DFT results

[DFT-r2SCAN] C2CdSnTi4 [P-6m2]: density of states within about 0.2 eV of the Fermi level = 0.354 states/eV per atom
[MVS] CaPd2Sn [R-3m]: density of states within about 0.2 eV of the Fermi level = 0.481 states/eV per atom, mean Fermi velocity = 7.446 10⁵ m/s
[GFN1-xTB (tight binding)] Al3AsP2 [P3m1]: shear modulus (Hill average) = 34.44 GPa, Young's modulus (Hill average) = 88.65 GPa, elastic constant C11 = 123.4 GPa, elastic constant C12 = 46.51 GPa, elastic constant C13 = 38.40 GPa, elastic constant C33 = 131.3 GPa
[CHGNet 0.3.0 (machine-learned potential)] B5PAsSb3 [R3m], -0.75% biaxial strain in the (10-10) plane: energy relative to the unstrained cell = 0.813 meV/atom, mean in-plane stress, positive in tension = -0.991 GPa
[evGW0@r²SCAN] CaCdHf2O6 [Imm2]: computed smallest direct gap = 4.566 eV
[r²SCAN+D3(BJ)] GaSe3Y [P3m1]: electron effective mass = 0.16 electron masses
[HISS] Ca2Au2SeTeF2 [P4mm]: electron effective mass = 0.28 electron masses
[DFT-PBEsol] As2BaCoRh [I-4m2]: density of states within about 0.2 eV of the Fermi level = 0.791 states/eV per atom, shear modulus (Hill average) = 43.66 GPa, Young's modulus (Hill average) = 111.8 GPa, elastic constant C11 = 147.7 GPa, elastic constant C12 = 55.02 GPa, elastic constant C13 = 63.90 GPa
[SevenNet-0 (machine-learned potential)] AuCa4Cu [I422], (001) biaxial strain, ε = -2%: energy relative to the unstrained cell = 4.634 meV/atom, mean in-plane stress, positive in tension = -1.294 GPa
[PBEsol+DMFT] CdHgMn2S3Se [Pm] (remark: not the ground state): largest lasting moment of a d shell in the paramagnet = 4.810 μB, largest instantaneous moment of a d shell = 4.830 μB
[DFT-r2SCAN] Li2TlPBr6 [R-3]: electron effective mass = 0.66 electron masses
[DFT-PBEsol] Bi2Mg2Sr [I4/mmm], (001) biaxial strain, ε = -1%: lowest optical phonon at the zone centre (negative if imaginary) = 59.39 cm⁻¹